Formula  Theory  Remark  200 °C forward rate constant, log10(k/s⁻¹)  300 °C forward rate constant, log10(k/s⁻¹)  400 °C forward rate constant, log10(k/s⁻¹)  log10 of the reverse rate constant in s⁻¹ at 300 °C, per site at unit coverages
reaction Mo(CH3C(CH2)(CH3)N)* → Mo* + CH3C(CH2)(CH3)N* on Mo/Si-terminated tetragonal MoSi2(110)  harmonic transition-state theory on RPBE//rev-vdW-DF2  the saddle has no imaginary mode on a rigid slab  3.0  4.8  6.0  4.4
the reaction CCHCHCHCO* → CHCHCHC* + CO* on Rh(111)  harmonic transition-state theory on rev-vdW-DF2  this method missed its lab check on barriers  6.7  8.0  8.8  0.5